DFT-r2SCAN predicts that HfO2: monoclinic HfO2 with 1 C and 1 F added, and 3 O removed, in charge state −1, structure f1aa3d has an energy from the start of -0.89 eV.

PBEsol gives Al2O3: α-Al2O3 with 1 O and 4 H added, in charge state +2, structure 56d181 an energy from the start of 0.02 eV.

PBEsol gives Ge: germanium with 2 C added and 3 Ge removed, structure e72801 an energy from the start of 0.35 eV.

DFT-r2SCAN gives AlN: AlN with 2 Ge added, and 2 Al and 1 N removed, in charge state +1, structure 6ea58e an energy from the start of -1.36 eV.

DFT-r2SCAN predicts that GaAs: GaAs with 1 As, 1 Zn and 1 H added, and 2 Ga removed, in charge state −2, structure e239ca has an energy from the start of -1.10 eV.

PBEsol gives Si: silicon with 2 Si added, structure d065af an energy from the start of -0.25 eV.

DFT-r2SCAN gives SiC: 4H-SiC with 1 B, 2 C and 1 N added, and 1 Si removed, in charge state +1, structure 069fa0 an energy from the start of -3.82 eV.

PBEsol predicts that GaN: the GaN(10−10) surface with 1 Mg and 1 O added, structure 60d152 has an energy from the start of -1.36 eV.

PBEsol predicts that BN: monolayer hexagonal BN with 3 C added and 1 N removed, structure adc6d2 has an energy from the start of 0.00 eV.

PBEsol gives MoS2: monolayer MoS2 with 1 C and 1 H added, and 3 S removed, structure 54aade an energy from the start of 0.09 eV.

PBEsol predicts that MgO: MgO with 1 C, 2 O, 1 Ti and 1 H added, and 1 Mg removed, in charge state +1, structure 486d25 has an energy from the start of -10.27 eV.

PBEsol gives Ru: the Ru(0001) surface with 1 B and 2 C added, structure 958944 an energy from the start of -0.30 eV.

PBEsol gives In2O3: In2O3 with 4 O added, in charge state −2, structure 321308 an energy from the start of 0.30 eV.

DFT-r2SCAN gives C: diamond with 4 H added, in charge state −1, structure cc029a an energy from the start of -6.67 eV.